Simulation summary

PET-OMat-S (machine-learned potential) predicts that Mn4Sb3As (space group P-6m2) (remark: doubtful: the cell and its end members may not have kept one structure) has an energy of mixing from MnSb and MnAs in the P63/mmc structure of 27.19 meV/atom.